First-principles data

A pair made of silicon on the zirconium site and silicon on the zirconium site in m-zirconium(IV) oxide (charge 0, atom: O with 2 Si at 1.67 to 1.87 Å and 1 Zr at 2.31 Å, 1.7 Å from the defect) was studied in HSE06 ΔSCF on r2SCAN geometries (remark: such values missed their lab check), where its ΔE_B(O 1s) relative to the same site in the perfect lattice equals 1.16 eV and its O 1s BE shift referenced to the mean over O sites in the pristine host equals 0.91 eV.

An O atom (bonded to 1 Ga at 1.89 Å, 2 Zn at 2.00 to 2.02 Å and 1 Hf at 2.32 Å; 2.8 Å from the defect's centre; 0.6 Å into the amorphous InGaZn4O7 from the interface) at an O vacancy with 2 N in place of 2 O beside it (charge 0; 1.1 Å into the amorphous InGaZn4O7 from the interface) in a stack of a-HfO₂ on a-InGaZn₄O₇ was studied in PBEsol ΔSCF on HSE06 geometries (remark: atoms' shifts narrowly missed their lab check; one small model of the interface; includes a wider rearrangement of the stack), where its E_B − ⟨E_B⟩ for O 1s (average taken inside the amorphous InGaZn₄O₇ without the defect) equals -0.46 eV, its ΔE_init(O 1s) relative to the mean binding energy inside defect-free a-InGaZn₄O₇ equals -0.59 eV and its screening contribution to the O 1s binding-energy shift with respect to the average inside the a-InGaZn₄O₇ without the defect equals 0.13 eV.

Within r2SCAN ΔSCF on r2SCAN+rVV10 geometries, an O atom (in CHO2; bonded to C, and to 2 La of the surface) of reacted HCOOH (split into CHO2 (on La) and H (on O)) on bare hexagonal La2O3(0001) (coverage 0.83 per nm²) (remark: its lab check passed, but had no case like this; the substrate's O line converged slowly; other products may be lower; a little less sure, as it converged slowly) is found to have a XPS chemical shift of O 1s from the substrate component of 3.19 eV and a final-state contribution to the O 1s core-level shift relative to the substrate peak of 1.56 eV.

Within r2SCAN ΔSCF, an O atom (of a hydroxyl; neighbours Ga at 2.05 Å (which has 6 O), In at 2.26 Å (5 O), In at 2.34 Å (6 O); H at 0.991 Å; 0.99 Å from the defect) at interstitial H (charge +1; as a hydroxyl; nearest metals Ga at 2.7 Å, In at 2.7 Å, In at 2.8 Å, In at 2.9 Å and In at 3.0 Å) in amorphous phase of In-Ga-Zn-O with 4:1:1 cation stoichiometry (remark: a learned potential made the glass; includes a lasting rearrangement of the glass; without the cell's charged background, about 0.2 eV higher per unit of positive charge) is found to have an O 1s XPS binding energy shift vs. the mean over O atoms in the defect-free film of 1.69 eV.

Within r2SCAN ΔSCF, an O atom (neighbours Ga at 1.82 Å (which has 4 O), Zn at 1.92 Å (4 O), Zn at 1.94 Å (4 O)) in amorphous gallium zinc oxide with an atomic Ga:Zn ratio of 1:2 (defect-free, melt-quenched sample 3) (remark: not checked against measurements; a learned potential made the glass) is found to have an O 1s XPS binding energy shift vs. the mean over O atoms in the defect-free film of -0.66 eV.

Within r2SCAN ΔSCF, an O atom (neighbours Zn at 1.97 Å (which has 4 O), Zn at 1.97 Å (4 O), Zn at 2.03 Å (5 O), In at 2.26 Å (6 O); 3.99 Å from the defect) at an O vacancy holding one H (charge -1; as H on metal; the missing O was bonded to 4 In; nearest metals In at 1.5 Å, In at 2.1 Å, In at 2.2 Å, In at 2.5 Å and Zn at 3.7 Å) in amorphous phase of In-Ga-Zn-O with 5:1:6 cation stoichiometry (remark: not checked against measurements; a learned potential made the glass; it may ionize in a larger cell; metals trap two of the electrons, and in HSE06 such forms are almost never as stable as charge +1; without the cell's charged background, about 0.2 eV higher per unit of positive charge) is found to have an O 1s XPS binding energy shift vs. the mean over O atoms in the defect-free film of -0.19 eV.

Within PBEsol ΔSCF on r2SCAN geometries, a pair made of tantalum on the hafnium site and calcium on the hafnium site in m-hafnium(IV) oxide (charge -1, atom: O with 1 Ta at 1.96 Å, 1 Hf at 2.01 Å and 1 Ca at 2.21 Å, 2.0 Å from the defect) (remark: such values missed their lab check) is found to have a ΔE_B(O 1s) relative to the same site in the perfect lattice of -0.28 eV and an O 1s BE shift referenced to the mean over O sites in the pristine host of -0.52 eV.

An O atom (bonded to 1 Zn at 2.01 Å and 3 In at 2.15 to 2.27 Å; 1.5 Å from the defect's centre; 3.4 Å into the amorphous In3GaZn2O8 from the interface) at an O vacancy (charge 0; 4.0 Å into the amorphous In3GaZn2O8 from the interface) in a stack of a-HfO₂ on a-In₃GaZn₂O₈ was studied in r2SCAN ΔSCF on HSE06 geometries (remark: atoms' shifts narrowly missed their lab check; one small model of the interface; includes a wider rearrangement of the stack; atoms move off their sites; the defect has rebonded away from its first site), where its XPS binding-energy shift of O 1s from the same atom's defect-free value equals 0.64 eV.

An O atom (neighbours In at 2.06 Å (which has 5 O), Zn at 2.07 Å (4 O), In at 2.22 Å (6 O), In at 2.26 Å (5 O); 2.63 Å from the defect) at interstitial H (charge -1; as H on metal; nearest metals In at 1.8 Å, In at 2.3 Å, In at 2.5 Å, In at 3.1 Å and In at 3.1 Å) in amorphous indium zinc oxide with an atomic In:Zn ratio of 5:1 was studied in r2SCAN ΔSCF (remark: not checked against measurements; a learned potential made the glass; usually not the lowest form at this charge; includes a lasting rearrangement of the glass; without the cell's charged background, about 0.2 eV higher per unit of positive charge), where its O 1s XPS binding energy shift vs. the mean over O atoms in the defect-free film equals -0.12 eV.

An O atom (neighbours Zn at 1.88 Å (which has 4 O), In at 2.01 Å (4 O), In at 2.15 Å (6 O); 2.73 Å from the defect) at an O vacancy holding two H (charge 0; as two H on metals; the missing O was bonded to 3 In and 1 Zn; nearest metals Zn at 1.9 Å, In at 2.1 Å, In at 2.2 Å, In at 2.8 Å and In at 3.0 Å) in amorphous indium zinc oxide with an atomic In:Zn ratio of 1:1 was studied in LAK ΔSCF on r2SCAN geometries (remark: not checked against measurements; a learned potential made the glass), where its O 1s XPS binding energy shift vs. the mean over O atoms in the defect-free film equals -0.02 eV.

An O atom (bonded to 1 Si at 1.62 Å and 1 Ti at 1.88 Å with an angle of 95°; bonded to the added Ti; 4.0 Å into the amorphous SiO2 from the electrode's outer plane) at Ti on Si's site (2.1 Å into the amorphous SiO2 from the electrode's outer plane) in a stack of amorphous SiO2 between TiN(001) electrodes with 1.7 more O per nm² was studied in PBEsol ΔSCF on r2SCAN geometries (remark: atoms' shifts narrowly missed their lab check; one small model of the interface; the shift's zero is unsure by a few tenths of an eV), where its shift in the oxygen 1s core-electron binding energy from its mean between 3 and 5.5 Å from the metal in defect-free amorphous SiO₂ equals -2.08 eV, its initial-state component of the O 1s CLS vs. the mean line in defect-free a-SiO₂ at 3–5.5 Å from the metal equals -0.71 eV and its final-state component of the O 1s CLS vs. the mean line in defect-free a-SiO₂ at 3–5.5 Å from the metal equals -1.37 eV.

An O atom (of a hydroxyl; neighbours Ga at 1.87 Å (which has 4 O), Ga at 2.15 Å (5 O), In at 2.34 Å (6 O); H at 0.995 Å; 1.0 Å from the defect) at interstitial H (charge +1; as a hydroxyl; nearest metals Ga at 2.2 Å, Zn at 2.4 Å, Ga at 2.7 Å, In at 2.8 Å and In at 2.9 Å) in amorphous phase of In-Ga-Zn-O with 1:4:1 cation stoichiometry was studied in HSE06 ΔSCF on r2SCAN geometries (remark: a learned potential made the glass; without the cell's charged background, about 0.2 eV higher per unit of positive charge), where its O 1s XPS binding energy shift vs. the mean over O atoms in the defect-free film equals 1.65 eV.

Within PBEsol ΔSCF on HSE06+D3(BJ) geometries, an O atom (bonded to 1 H at 0.96 Å and 2 Hf at 2.07 to 2.19 Å; 2.6 Å from the defect's centre; 1.6 Å into the amorphous HfO2 from the interface) at interstitial H (charge -1; 1.2 Å into the amorphous HfO2 from the interface) in a stack of amorphous HfO2 on monolayer WSe2 (remark: atoms' shifts narrowly missed their lab check; one small model of the interface) is found to have a XPS binding-energy shift of O 1s from the same atom's defect-free value of -0.48 eV, an O 1s initial-state shift referenced to the same atom without the defect of -0.57 eV and a final-state relaxation contribution to the O 1s BE shift vs. the same atom with no defect of 0.09 eV.

An O atom (of a hydroxyl; neighbours Ga at 1.89 Å (which has 4 O), Zn at 2.10 Å (3 O), Zn at 2.44 Å (5 O); H at 0.995 Å; 1.0 Å from the defect) at an O vacancy holding two H (charge +2; as one H on metal and a hydroxyl; the missing O was bonded to 4 Zn; nearest metals Zn at 1.9 Å, Zn at 2.0 Å, Zn at 2.4 Å, Zn at 2.7 Å and Zn at 3.5 Å) in amorphous gallium zinc oxide with an atomic Ga:Zn ratio of 1:5 was studied in LAK ΔSCF on r2SCAN geometries (remark: a learned potential made the glass; without the cell's charged background, about 0.2 eV higher per unit of positive charge), where its O 1s XPS binding energy shift vs. the mean over O atoms in the defect-free film equals 1.74 eV.

Within r2SCAN ΔSCF on HSE06 geometries, an O atom (bonded to 1 H at 0.98 Å and 2 In at 2.15 to 2.18 Å; bonded to the added H; 5.6 Å into the amorphous In2O3 from the interface) at Al on In's site with added H (charge +3; 4.1 Å into the amorphous In2O3 from the interface) in a stack of amorphous HfO2 on amorphous In2O3 (remark: atoms' shifts narrowly missed their lab check; one small model of the interface; includes a wider rearrangement of the stack) is found to have a XPS binding-energy shift of O 1s from the same atom's defect-free value of 2.61 eV.

P on Ge's site next to a vacancy of Ge in α-quartz GeO2 in P3121 (charge -3, atom: O with 1 P at 1.47 Å, 1.5 Å from the defect) was studied in r2SCAN ΔSCF (remark: such values missed their lab check), where its ΔE_B(O 1s) relative to the perfect crystal equals -2.80 eV, its initial-state term of ΔE_B(O 1s) (defective minus perfect crystal) equals -3.38 eV and its ΔE_B(O 1s) due to final-state effects (vs. the pristine host) equals 0.58 eV.